Simulation summary

orthorhombic WNi2 (Cmcm) by HSE06 hybrid DFT -> calculated band gap 0.00 eV